Q: What does r2SCAN+U give for NiNb$_2$O$_6$ (nickel niobate) in P4$_2$/mnm?
A: The net magnetic moment is 0.00 μB per atom.

Task: estimate the r²SCAN result for Ir$_2$MnS$_4$ in Fd-3m.
Answer: formation energy -0.68 eV per atom

Q: What does r²SCAN give for Co$_2$Cs$_3$S$_5$ in C2/m?
A: The volume is 31.5 Å³ per atom.

Task: estimate the r2SCAN+U+rVV10 result for CrK$_2$F$_4$ in P2$_1$/c.
Answer: calculated band gap 2.66 eV

Task: estimate the r2SCAN+rVV10 result for W2Be10C7 in R3m.
Answer: volume 7.4 Å³ per atom

Q: What does r2SCAN+D4 give for C$_6$H$_8$S$_3$ in C2?
A: The calculated band gap is 3.27 eV.

Task: estimate the r²SCAN result for O'3-sodium nickel oxide in C2/m (remark: the magnetic order is undecided).
Answer: net magnetic moment 0.25 μB per atom

Task: estimate the r²SCAN result for LiTcRu2Si2 in I4/mmm.
Answer: largest atomic moment 0.98 μB, magnetisation 0.16 T, size of the spin polarisation at Fermi level 26 % and lead of parallel spins over the best other order 14.5 meV per magnetic atom

Q: What does PBE give for BaMnON in P4/nmm (compare: mixture)?
A: The band gap in PBE is 0.56 eV.

Q: What does r²SCAN give for RhCd$_3$RbO$_5$ in P2/m?
A: The density is 7.51 g/cm³, the energy above competing phases is 73 meV/atom and the cohesive energy is 3.52 eV/atom.

Q: What does r²SCAN give for AgMnF3 (silver manganese fluoride) in Pnma?
A: The formation energy is -2.21 eV per atom.

Q: What does HSEsol give for Cs2BiCuCl6 in P4mm?
A: The formation energy is -1.41 eV per atom.

Task: estimate the r2SCAN+rVV10 result for ZnAg$_2$Ba$_2$O$_2$Se$_2$ in Cmce.
Answer: bulk modulus 61 GPa

Task: estimate the LDA result for IrZrSi in Pnma (compare: elements).
Answer: volume in LDA 15.50 Å³ per atom and formation energy in LDA -1.176 eV per atom

Q: What does r2SCAN+rVV10 give for KBaPb6 in P-6m2 (no spin)?
A: The formation energy is -0.34 eV per atom.

Q: What does HSE06+D3 give for BaSiOTeSe in Pna2$_1$?
A: The calculated least direct gap is 2.89 eV, the density is 5.13 g/cm³ and the energy above competing phases is 40 meV/atom.